crystal  symmetry  system  method  remark  result  expt.
Cd2SSe  P3m1  (11-20) surface, 8.6 Å film  GGA-PBE  -  mean nearest-neighbour distance 2.539 Å; film thickness measured between the outermost atomic centers 7.017 Å; min. internuclear distance 2.475 Å  -
C2Si(11-20) slab  P3m1  4.4 Å thick film  r2SCAN+rVV10  -  valence band maximum below the vacuum level 4.99 eV  -
Ga3Al2Sb5  Imm2  (100) surface, 6.5 Å film  r²SCAN  -  computed band-gap energy 0.26 eV  Al0.4Ga0.6Sb (alloy, F-43m): band gap = 1.16 eV (300 K, cast ingot, p-type 8.6e17 to 2.8e18 cm-3, optical)
TaWCo6  P-6m2  -  r²SCAN  -  DOS near E_F (about ±0.4 eV) 0.820 states/eV per atom  -
anhydrous calcium sulfate(110) slab  F-43m  9.0 Å thick film  r²SCAN  -  valence band maximum below the vacuum level 6.97 eV  -
RuIr  P-6m2  -  BLYP  doubtful: it includes the strain energy of another functional's geometry  formation enthalpy 0.08 eV atom⁻¹  -
Hf4SeS3Te4  -  two-dimensional structure  HSE06  doubtful  valence band maximum below the vacuum level 4.94 eV  -
wurtzite boron monophosphide(10-10) slab  P63mc  11.0 Å thick film  r²SCAN  -  valence band maximum below the vacuum level 5.15 eV  -